First-principles data

Crystal & System & Functional & Remark & Result \\
\hline
zircon-type ZrSiO4 & lanthanum-for-zirconium substitution, charge +1, spin 1, about C1 symmetry, nucleus: O with 1 Si at 1.65 Å and 1 Zr at 2.11 Å, with the most spin & hybrid DFT (HSE06) & the defect's images may have set the spin's place & isotropic ¹⁷O hyperfine coupling a -29.0 MHz; axial ¹⁷O hyperfine coupling b (A∥ = a + 2b) -45.1 MHz; quadrupole coupling eQVzz/h of ¹⁷O -9.14 MHz; field-gradient asymmetry η 0.79; net spin on the atom (in its Voronoi cell) 0.553 electrons; net s spin on the atom (in its PAW sphere) 0.011 electrons \\
β-Ga2O3 & iridium-for-gallium substitution, charge +2, spin 1, on the Ga site with 6 O at a mean 2.00 Å, about Cs symmetry, nucleus: O with 1 Ir at 1.91 Å and 2 Ga at 1.92 Å, 1.91 Å from the atom with the most spin & DD-PBE0 on HSE06 geometries & - & isotropic ¹⁷O hyperfine coupling a -9.97 MHz; axial ¹⁷O hyperfine coupling b (A∥ = a + 2b) -11.8 MHz; quadrupole coupling eQVzz/h of ¹⁷O 5.27 MHz; net spin on the atom (in its Voronoi cell) 0.197 electrons \\